Computed values

## HfTaNbC2 (Imm2), +2% biaxial strain in the (001) plane
MS-PBEl results
DOS within ~0.2 eV of E$_{F}$: 0.324 states/eV per atom